Computed values

Crystal	Symmetry	System	Functional	Result
Sr3LaP3	P2_13	(100)-oriented surface, terminated by a half-occupied layer of P, with SrLa beneath, from the bulk band edges	HSE06	E_vac − E_VBM 3.77 eV
dolomite-type MgSn(BO3)2	-	B vacancy (VB)	r2SCAN with HSE06 band edges	(-/2-) double acceptor level above the valence band 3.70 eV; (-/2-) double acceptor level below the conduction band 2.14 eV; (2-/3-) triple acceptor level above the valence band 4.45 eV; (2-/3-) triple acceptor level below the conduction band 1.39 eV